First-principles data

O2PtRh (R-3m) | r²SCAN | shortest Pt–O bond length 2.00 angstrom | shortest Rh–O bond length 2.03 angstrom
CuRbS2TeZr (Cmcm) | r2SCAN+rVV10 | shortest Cu–S bond length 2.27 angstrom | shortest Cu–Te bond length 2.59 angstrom | shortest Zr–S bond length 2.60 angstrom | shortest Rb–S bond length 3.31 angstrom
Mn3Rh (Immm) | r²SCAN | Mn–Mn nearest-neighbor distance 2.64 angstrom | shortest Mn–Rh bond length 2.68 angstrom
Ag2ScSn2Y (P3m1) | r²SCAN | shortest Ag–Sn bond length 2.77 angstrom | shortest Sc–Ag bond length 2.97 angstrom | shortest Y–Ag bond length 3.02 angstrom
PrCoGa (Pnma) | r²SCAN | shortest Co–Ga bond length 2.50 angstrom | shortest Pr–Co bond length 2.94 angstrom
FeHf2Rh (P4/mmm) | r²SCAN | shortest Hf–Fe bond length 2.74 angstrom | shortest Hf–Rh bond length 2.81 angstrom
AuTe2Y (Amm2) | r2SCAN+rVV10 | shortest Au–Te bond length 2.86 angstrom | shortest Y–Te bond length 3.10 angstrom
Nb9Ni2S6 (P-62m) | r²SCAN | shortest Nb–S bond length 2.39 angstrom | shortest Ni–Nb bond length 2.52 angstrom
AlCa2Ga2Pd5 (P4/mbm) | r²SCAN | shortest Pd–Ga bond length 2.49 angstrom | shortest Pd–Al bond length 2.67 angstrom | shortest Ca–Ga bond length 2.86 angstrom
CoIrTiZr (F-43m) | r²SCAN | shortest Ti–Co bond length 2.74 angstrom | shortest Zr–Co bond length 2.74 angstrom | shortest Zr–Ir bond length 2.74 angstrom
CeLuSe2 (R-3m) | r²SCAN | shortest Lu–Se bond length 2.81 angstrom | shortest Ce–Se bond length 3.02 angstrom
Au8GaMg2 (Immm) | r²SCAN | shortest Au–Ga bond length 2.51 angstrom | shortest Mg–Au bond length 2.79 angstrom | Au–Au nearest-neighbor distance 2.82 angstrom
Ge2PdRuY (I-4m2) | r²SCAN | shortest Pd–Ge bond length 2.46 angstrom | shortest Ru–Ge bond length 2.46 angstrom | shortest Y–Ge bond length 3.17 angstrom
AgCeF5 (C2/c) | r²SCAN | shortest Ce–F bond length 2.12 angstrom | shortest Ag–F bond length 2.25 angstrom
Br3ClMnRb2 (Ama2) | r2SCAN+U+rVV10 | shortest Mn–Cl bond length 2.37 angstrom | shortest Mn–Br bond length 2.52 angstrom | shortest Rb–Br bond length 3.28 angstrom
CeNNaO (R-3m) | r²SCAN | shortest Ce–N bond length 2.27 angstrom | shortest Na–O bond length 2.32 angstrom
BiY5Zn2 (I4/mcm) | r²SCAN | shortest Y–Zn bond length 3.01 angstrom | shortest Y–Bi bond length 3.24 angstrom
La2ZnSi (Imm2) | r²SCAN | shortest Zn–Si bond length 2.52 angstrom | shortest La–Si bond length 3.17 angstrom | shortest La–Zn bond length 3.18 angstrom
Ti6Co7 (R-3m) | r²SCAN | Co–Co nearest-neighbor distance 2.36 angstrom | Ti–Ti nearest-neighbor distance 2.58 angstrom | shortest Ti–Co bond length 2.62 angstrom
Co5O8 (C2) | r2SCAN+U | shortest Co–O bond length 1.83 angstrom
AgPd2Sc3 (P4/mmm) | r²SCAN | shortest Sc–Pd bond length 2.85 angstrom | shortest Sc–Ag bond length 2.96 angstrom
Ba2S5TeZn (Cmc21) | r2SCAN+rVV10 | shortest Zn–S bond length 2.27 angstrom | shortest Te–S bond length 2.46 angstrom | shortest Ba–S bond length 3.04 angstrom
AlCSiY2 (P21/m) | r²SCAN | shortest Al–C bond length 1.93 angstrom | shortest Y–C bond length 2.37 angstrom | shortest Al–Si bond length 2.42 angstrom
Ba4Bi2O (P21/m) | r2SCAN+rVV10 | shortest Ba–O bond length 2.42 angstrom | shortest Ba–Bi bond length 3.45 angstrom